Computed values

Formula	Symmetry	Case	Method	Result
NiCo3Si8	Pm-3m	-	r2SCAN, from the optical spectrum	Drude plasma frequency 5.96 eV
Au2Ca3Ge3 (0 1 0)	Cmcm	-	r2SCAN	E_vac − EF 3.02 eV
MgSc2O	P6_3/mmc	-	r2SCAN	formation energy -1.56 eV atom⁻¹
2H-AgCoO2	P63/mmc	-	r2SCAN, at 300 K with vibrations	V(300 K) from r2SCAN with phonon contributions 10.99 Å^3/atom
IrMo5V6	Immm	-	r2SCAN	formation energy -0.27 eV atom⁻¹
ZnLi2F4 (0 1 0)	Imma	-	r2SCAN	surface energy 0.67 J/m2
HgCd2S3	Cc	temperature: 300, bands: hse06, carriers: electrons, doping: 18	AMSET without the carriers' screening of phonons (r2SCAN's bands fitted to HSE06's, without spin-orbit coupling)	AMSET-calculated electron mobility μe at room temperature 231 cm2/V·s; electron mobility μe at room temperature along the second-highest-mobility axis (AMSET) 227 cm2/V·s; ratio of POP to total scattering rate for electrons in the pristine crystal at room temperature 95 %; electron POP scattering rate at room temperature (undoped crystal) 49.9 per ps; electron mobility at n = 10¹⁸ cm⁻³ and 300 K (AMSET) 184 cm2/V·s; electronic conductivity at room temperature for an n-type carrier density of 10¹⁸/cm³ (AMSET) 29 S/cm
V3Re	Fm-3m	(210) surface	r2SCAN	E_vac − EF 3.99 eV
YDyO3	C2	-	r2SCAN	bulk modulus 153 GPa
ordered Ge0.5Si0.5S2	I-4	-	r2SCAN+rVV10	net magnetization 0.00 Bohr magnetons per atom
HfRbSe2 (10-11)	P-3m1	-	r2SCAN+rVV10	surface energy 0.52 J/m2
Ga2SiTe	I-42d	-	HSEsol	calculated direct gap Eg^dir 1.46 eV; bandgap calculated with spin–orbit coupling (SOC) 1.17 eV; density 4.86 g/cm3; E_hull (compound itself excluded from the hull) 29 meV atom⁻¹
Sn2Bi2S5	Pnma	-	HSE06	calculated band gap 1.24 eV
InGeTe2	R-3m	-	r2SCAN+rVV10	ωp,a 5.00 eV; plasma frequency ωp along b 5.00 eV; c-axis plasma frequency 5.27 eV; maximum plasma frequency over all directions 5.27 eV
Zr2ScN3	P-3m1	-	r2SCAN	density 6.29 g/cm3; E_hull (compound itself excluded from the hull) 12 meV atom⁻¹; DOS at EF 0.26 per eV per atom
HgBa	Pm-3m	-	r2SCAN	bulk modulus 27 GPa